Computed values

Task: estimate the HSE06 hybrid DFT result for Ta_{Mo}^0 in triclinic Ta7Mo in P-1 (32-atom cell).
Answer: N(E) within ~0.4 eV of EF 0.992 states/eV per atom

Task: estimate the vdW-DF-C09 result for a neutral I interstitial in AgTlI2 in I4/mcm (32-atom cell).
Answer: M_tot per cell 1 μB and max. atomic spin moment ms 0.337 μB

Q: What does DFT-LDA give for Pb_{Sn} in hexagonal Ti5Sn3 in P63/mcm (1 in 12)?
A: The N(E) within ~0.4 eV of EF is 0.981 states/eV per atom.

Q: What does r2SCAN meta-GGA give for a (001) slab of cubic NaO2 (sodium superoxide) in Pa-3 (10.9 Å film)?
A: The E_vac − E_CBM is 3.28 eV.

Q: What does N12 give for Zn substituting for Ga in CaRh2GaGe in I4mm (1 in 5)?
A: The substitutional energy is 0.97 eV.

Task: estimate the PET-MAD-S 1.6 (machine-learned potential) result for Zr_{Sc} (site 2 of 2) in orthorhombic MgSc4In3 in Pmma (1 in 16).
Answer: substitutional energy 0.40 eV

Task: estimate the r2SCAN meta-GGA result for Ir_{Zn} in sphalerite (zinc(II) sulfide) (1 in 16).
Answer: a 5.389 Å, mean dopant–neighbour distance over the 4 closest atoms 2.359 Å and volume change per atom 0.247 %

Q: What does HSE06 hybrid DFT give for tetragonal TlHBr2 in I4/mcm?
A: The atomic volume is 29.5 Å³ per atom.